Task: estimate the scalar-relativistic CCSD(T) result for the neon–aluminum neutral-atom pair in isolation (lowest state found, E(AB) − E(A) − E(B)) (remark: not checked against measurements).
Answer: pair interaction energy at an interatomic distance of 0.1 Å 9784.5 eV, pair interaction energy at an interatomic distance of 0.15 Å 5088.0 eV, pair interaction energy at an interatomic distance of 0.2 Å 3062.6 eV, pair interaction energy at an interatomic distance of 0.25 Å 1959.9 eV, pair interaction energy at an interatomic distance of 0.3 Å 1300.1 eV and pair interaction energy at an interatomic distance of 0.35 Å 892.6 eV

Task: estimate the scalar-relativistic MP2 result for the sulfur–barium neutral-atom pair in isolation (lowest state found, E(AB) − E(A) − E(B)) (remark: not checked against measurements).
Answer: pair interaction energy at an interatomic distance of 0.4 Å 2893.7 eV, pair interaction energy at an interatomic distance of 0.45 Å 2106.2 eV, pair interaction energy at an interatomic distance of 0.5 Å 1580.9 eV, pair interaction energy at an interatomic distance of 0.6 Å 927.2 eV, pair interaction energy at an interatomic distance of 0.7 Å 561.0 eV and pair interaction energy at an interatomic distance of 0.8 Å 362.6 eV

Task: estimate the scalar-relativistic CCSD(T) result for the neon–osmium neutral-atom pair in isolation (lowest state found, E(AB) − E(A) − E(B)) (remark: not checked against measurements; lacks spin-orbit coupling, which matters here).
Answer: pair interaction energy at an interatomic distance of 2.6 Å 0.261 eV, pair interaction energy at an interatomic distance of 2.8 Å 0.141 eV and pair interaction energy at an interatomic distance of 3 Å 0.070 eV

Task: estimate the scalar-relativistic LDA result for the cadmium–mercury neutral-atom pair in isolation (lowest state found, E(AB) − E(A) − E(B)) (remark: not checked against measurements).
Answer: pair interaction energy at an interatomic distance of 0.4 Å 8422.5 eV, pair interaction energy at an interatomic distance of 0.45 Å 5874.1 eV, pair interaction energy at an interatomic distance of 0.5 Å 4234.3 eV, pair interaction energy at an interatomic distance of 0.6 Å 2359.5 eV, pair interaction energy at an interatomic distance of 0.7 Å 1362.0 eV and pair interaction energy at an interatomic distance of 0.8 Å 807.6 eV

Q: What does scalar-relativistic CCSD(T) give for the copper–iodine neutral-atom pair in isolation (lowest state found, E(AB) − E(A) − E(B)) (remark: not checked against measurements)?
A: The pair interaction energy at an interatomic distance of 1.1 Å is 97.79 eV, the pair interaction energy at an interatomic distance of 1.2 Å is 60.54 eV, the pair interaction energy at an interatomic distance of 1.3 Å is 37.56 eV, the pair interaction energy at an interatomic distance of 1.4 Å is 23.00 eV, the pair interaction energy at an interatomic distance of 1.5 Å is 13.56 eV and the pair interaction energy at an interatomic distance of 1.6 Å is 7.379 eV.

Q: What does scalar-relativistic CCSD(T) give for an isolated pair of neutral Ti and Sb atoms (lowest electronic state found, relative to the separate atoms) (remark: not checked against measurements; less sure, as one determinant describes the pair poorly)?
A: The pair interaction energy at an interatomic distance of 0.45 Å is 2534.4 eV, the pair interaction energy at an interatomic distance of 1.5 Å is 22.46 eV, the pair interaction energy at an interatomic distance of 1.8 Å is 5.546 eV, the pair interaction energy at an interatomic distance of 2 Å is 0.908 eV and the pair interaction energy at an interatomic distance of 2.2 Å is -0.659 eV.

Task: estimate the scalar-relativistic PBE0 result for an isolated pair of neutral Cr and W atoms (lowest electronic state found, relative to the separate atoms) (remark: not checked against measurements; lacks spin-orbit coupling, which matters here).
Answer: pair interaction energy at an interatomic distance of 1 Å 120.9 eV, pair interaction energy at an interatomic distance of 1.1 Å 69.58 eV, pair interaction energy at an interatomic distance of 1.2 Å 39.11 eV, pair interaction energy at an interatomic distance of 1.3 Å 21.03 eV, pair interaction energy at an interatomic distance of 1.4 Å 10.59 eV and pair interaction energy at an interatomic distance of 1.5 Å 4.851 eV

Q: What does scalar-relativistic CCSD(T) give for the carbon–niobium neutral-atom pair in isolation (lowest state found, E(AB) − E(A) − E(B)) (remark: not checked against measurements)?
A: The pair interaction energy at an interatomic distance of 1.5 Å is -4.217 eV.

Task: estimate the scalar-relativistic r2SCAN result for the krypton–cadmium neutral-atom pair in isolation (lowest state found, E(AB) − E(A) − E(B)) (remark: not checked against measurements).
Answer: pair interaction energy at an interatomic distance of 0.3 Å 10348.1 eV, pair interaction energy at an interatomic distance of 0.35 Å 7022.9 eV, pair interaction energy at an interatomic distance of 0.4 Å 4981.4 eV, pair interaction energy at an interatomic distance of 0.45 Å 3507.2 eV, pair interaction energy at an interatomic distance of 0.5 Å 2529.9 eV and pair interaction energy at an interatomic distance of 0.6 Å 1430.6 eV

Task: estimate the scalar-relativistic CCSD(T) result for an isolated pair of neutral Br and Cs atoms (lowest electronic state found, relative to the separate atoms) (remark: not checked against measurements).
Answer: pair interaction energy at an interatomic distance of 1.3 Å 82.85 eV, pair interaction energy at an interatomic distance of 1.4 Å 57.78 eV, pair interaction energy at an interatomic distance of 1.5 Å 40.50 eV, pair interaction energy at an interatomic distance of 1.6 Å 28.62 eV, pair interaction energy at an interatomic distance of 1.8 Å 13.82 eV and pair interaction energy at an interatomic distance of 2 Å 5.509 eV

Task: estimate the scalar-relativistic PBE0 result for an isolated pair of neutral Lu and Bi atoms (lowest electronic state found, relative to the separate atoms) (remark: not checked against measurements; lacks spin-orbit coupling, which matters here).
Answer: pair interaction energy at an interatomic distance of 1.2 Å 145.2 eV, pair interaction energy at an interatomic distance of 1.3 Å 96.98 eV, pair interaction energy at an interatomic distance of 1.4 Å 65.14 eV, pair interaction energy at an interatomic distance of 1.5 Å 43.53 eV, pair interaction energy at an interatomic distance of 1.6 Å 28.99 eV and pair interaction energy at an interatomic distance of 1.8 Å 12.31 eV

Task: estimate the scalar-relativistic MP2 result for the copper–lead neutral-atom pair in isolation (lowest state found, E(AB) − E(A) − E(B)) (remark: not checked against measurements; lacks spin-orbit coupling, which matters here).
Answer: pair interaction energy at an interatomic distance of 1 Å 199.2 eV, pair interaction energy at an interatomic distance of 1.1 Å 124.9 eV, pair interaction energy at an interatomic distance of 1.2 Å 78.00 eV, pair interaction energy at an interatomic distance of 1.3 Å 48.81 eV, pair interaction energy at an interatomic distance of 1.4 Å 30.49 eV and pair interaction energy at an interatomic distance of 1.5 Å 18.85 eV

Q: What does scalar-relativistic ωB97M-V give for the germanium–platinum neutral-atom pair in isolation (lowest state found, E(AB) − E(A) − E(B)) (remark: not checked against measurements; lacks spin-orbit coupling, which matters here)?
A: The pair interaction energy at an interatomic distance of 1 Å is 194.8 eV, the pair interaction energy at an interatomic distance of 1.1 Å is 121.7 eV, the pair interaction energy at an interatomic distance of 1.2 Å is 74.82 eV, the pair interaction energy at an interatomic distance of 1.3 Å is 44.90 eV, the pair interaction energy at an interatomic distance of 1.4 Å is 25.98 eV and the pair interaction energy at an interatomic distance of 1.5 Å is 13.97 eV.

Q: What does scalar-relativistic LDA give for the barium–gold neutral-atom pair in isolation (lowest state found, E(AB) − E(A) − E(B)) (remark: not checked against measurements)?
A: The pair interaction energy at an interatomic distance of 1.5 Å is 35.95 eV, the pair interaction energy at an interatomic distance of 1.6 Å is 22.56 eV, the pair interaction energy at an interatomic distance of 1.8 Å is 7.917 eV, the pair interaction energy at an interatomic distance of 2 Å is 1.296 eV, the pair interaction energy at an interatomic distance of 2.2 Å is -1.673 eV and the pair interaction energy at an interatomic distance of 2.4 Å is -2.977 eV.

Task: estimate the scalar-relativistic LDA result for the tin–gold neutral-atom pair in isolation (lowest state found, E(AB) − E(A) − E(B)) (remark: not checked against measurements).
Answer: pair interaction energy at an interatomic distance of 0.4 Å 8558.6 eV, pair interaction energy at an interatomic distance of 0.45 Å 5963.5 eV, pair interaction energy at an interatomic distance of 0.5 Å 4300.8 eV, pair interaction energy at an interatomic distance of 0.6 Å 2398.2 eV, pair interaction energy at an interatomic distance of 0.7 Å 1382.0 eV and pair interaction energy at an interatomic distance of 0.8 Å 818.7 eV

Task: estimate the scalar-relativistic MP2 result for the selenium–osmium neutral-atom pair in isolation (lowest state found, E(AB) − E(A) − E(B)) (remark: not checked against measurements).
Answer: pair interaction energy at an interatomic distance of 0.5 Å 3055.9 eV, pair interaction energy at an interatomic distance of 0.6 Å 1593.6 eV, pair interaction energy at an interatomic distance of 0.7 Å 888.2 eV, pair interaction energy at an interatomic distance of 0.8 Å 527.2 eV, pair interaction energy at an interatomic distance of 0.9 Å 324.5 eV and pair interaction energy at an interatomic distance of 1 Å 202.9 eV

Task: estimate the scalar-relativistic CCSD(T) result for the hydrogen–sulfur neutral-atom pair in isolation (lowest state found, E(AB) − E(A) − E(B)) (remark: not checked against measurements).
Answer: pair interaction energy at an interatomic distance of 0.25 Å 269.2 eV, pair interaction energy at an interatomic distance of 0.3 Å 191.1 eV, pair interaction energy at an interatomic distance of 0.35 Å 141.1 eV, pair interaction energy at an interatomic distance of 0.4 Å 106.1 eV, pair interaction energy at an interatomic distance of 0.45 Å 80.21 eV and pair interaction energy at an interatomic distance of 0.5 Å 60.45 eV

Q: What does scalar-relativistic Hartree-Fock give for a pair of neutral Rh atoms in vacuum (lowest state found, E(AB) − E(A) − E(B)) (remark: not checked against measurements)?
A: The pair interaction energy at an interatomic distance of 0.35 Å is 8124.4 eV, the pair interaction energy at an interatomic distance of 0.4 Å is 5566.3 eV, the pair interaction energy at an interatomic distance of 0.45 Å is 3956.9 eV, the pair interaction energy at an interatomic distance of 0.5 Å is 2908.2 eV, the pair interaction energy at an interatomic distance of 0.6 Å is 1661.4 eV and the pair interaction energy at an interatomic distance of 0.7 Å is 965.8 eV.

Q: What does scalar-relativistic ωB97M-V give for the gallium–tin neutral-atom pair in isolation (lowest state found, E(AB) − E(A) − E(B)) (remark: not checked against measurements)?
A: The pair interaction energy at an interatomic distance of 0.7 Å is 730.7 eV, the pair interaction energy at an interatomic distance of 0.8 Å is 451.2 eV, the pair interaction energy at an interatomic distance of 0.9 Å is 280.4 eV, the pair interaction energy at an interatomic distance of 1 Å is 172.9 eV, the pair interaction energy at an interatomic distance of 1.1 Å is 107.6 eV and the pair interaction energy at an interatomic distance of 1.2 Å is 67.98 eV.

Task: estimate the scalar-relativistic ωB97M-V result for an isolated pair of neutral V and Sr atoms (lowest electronic state found, relative to the separate atoms) (remark: not checked against measurements).
Answer: pair interaction energy at an interatomic distance of 1.2 Å 52.77 eV, pair interaction energy at an interatomic distance of 1.3 Å 34.84 eV, pair interaction energy at an interatomic distance of 1.4 Å 23.13 eV, pair interaction energy at an interatomic distance of 1.5 Å 15.43 eV, pair interaction energy at an interatomic distance of 1.6 Å 10.39 eV and pair interaction energy at an interatomic distance of 1.8 Å 4.715 eV

Q: What does scalar-relativistic PBE0 give for an isolated pair of neutral S and Rh atoms (lowest electronic state found, relative to the separate atoms) (remark: not checked against measurements)?
A: The pair interaction energy at an interatomic distance of 1.2 Å is 35.11 eV, the pair interaction energy at an interatomic distance of 1.3 Å is 20.28 eV, the pair interaction energy at an interatomic distance of 1.4 Å is 10.92 eV, the pair interaction energy at an interatomic distance of 1.5 Å is 4.936 eV, the pair interaction energy at an interatomic distance of 1.6 Å is 1.127 eV and the pair interaction energy at an interatomic distance of 1.8 Å is -2.608 eV.

Task: estimate the scalar-relativistic Hartree-Fock result for the fluorine–aluminum neutral-atom pair in isolation (lowest state found, E(AB) − E(A) − E(B)) (remark: not checked against measurements).
Answer: pair interaction energy at an interatomic distance of 1.4 Å -3.833 eV

Q: What does scalar-relativistic LDA give for the yttrium–molybdenum neutral-atom pair in isolation (lowest state found, E(AB) − E(A) − E(B)) (remark: not checked against measurements)?
A: The pair interaction energy at an interatomic distance of 2.2 Å is -3.261 eV.

Q: What does scalar-relativistic CCSD(T) give for the hydrogen–zinc neutral-atom pair in isolation (lowest state found, E(AB) − E(A) − E(B)) (remark: not checked against measurements)?
A: The pair interaction energy at an interatomic distance of 0.6 Å is 36.33 eV, the pair interaction energy at an interatomic distance of 0.7 Å is 21.63 eV, the pair interaction energy at an interatomic distance of 0.8 Å is 12.89 eV, the pair interaction energy at an interatomic distance of 0.9 Å is 7.442 eV, the pair interaction energy at an interatomic distance of 1 Å is 4.004 eV and the pair interaction energy at an interatomic distance of 1.1 Å is 1.845 eV.